Y<sub>3</sub>AlIn<sub>2</sub>N<sub>6</sub> (P3m1, No. 156) was studied in DFT (r2SCAN) (remark: doubtful: it includes the strain energy of another functional's geometry), where its energy of mixing from YAlN2 and YInN2 in the P3m1 structure equals 18.39 meV/atom.